DFT results

We ran DFT-PBE on marcasite-type osmium diphosphide (remark: doubtful) and found that its hole mass (harmonic mean over directions) is 1.061 m_e.
We ran optB88-vdW on the sodium niobium sulfide NaNbS2 in P63/mmc, #194 and found that its hole mass (harmonic mean over directions) is 0.657 m_e.
We ran mBJ on ZnGeN2 in R-3m (-1.2% biaxial strain in the (0001) plane) and found that its hole mass (harmonic mean over directions) is 0.706 m_e.
When the calcium magnesium antimonide CaMg2Sb2 in P-3m1, #164 ((0001) plane strained biaxially by -0.5%) is calculated with DFT (LDA), the hole mass (harmonic mean over directions) is 0.204 m_e, the energy relative to the unstrained cell is 0.506 meV/atom and the mean in-plane stress, positive in tension is -0.540 GPa.
When ordered Ga0.5Al0.5N in P3m1, #156 (+2% biaxial strain parallel to (11-20), zero out-of-plane strain) is calculated with PBE+D3, the hole mass (harmonic mean over directions) is 0.552 m_e, the energy relative to the unstrained cell is 11.97 meV/atom and the mean in-plane stress, positive in tension is 8.522 GPa.
We ran r²SCAN+D3(BJ) on ordered Mg0.5Zn0.5O in P-6m2, #187 (-3% biaxial strain parallel to (0001), zero out-of-plane strain) and found that its hole mass (harmonic mean over directions) is 1.000 m_e.
We ran DFT (LDA) on β-cristobalite silica in I-42d, #122 ((001) plane strained biaxially by -1%) and found that its hole mass (harmonic mean over directions) is 3.558 m_e, its energy relative to the unstrained cell is 0.268 meV/atom and its mean in-plane stress, positive in tension is -0.326 GPa.
When fluorite calcium fluoride (P = 20 GPa) is calculated with DFT-PBEsol, the hole mass (harmonic mean over directions) is 1.649 m_e.
When baddeleyite (zirconia) is calculated with DFT (LDA) (remark: doubtful), the hole mass (harmonic mean over directions) is 2.325 m_e.
When Ruddlesden-Popper Sr2TiO4 in I4/mmm (-1% biaxial strain in the (001) plane) is calculated with DFT-r2SCAN, the hole mass (harmonic mean over directions) is 1.467 m_e, the energy relative to the unstrained cell is 2.674 meV/atom and the mean in-plane stress, positive in tension is -2.930 GPa.
When the indium aluminum phosphide In2AlP3 in Imm2, #44 is calculated with revTPSS, the hole mass (harmonic mean over directions) is 0.247 m_e.
We ran DFT-r2SCAN on zinc-blende BP in F-43m (-4.5% biaxial strain in the (111) plane) and found that its hole mass (harmonic mean over directions) is 0.262 m_e.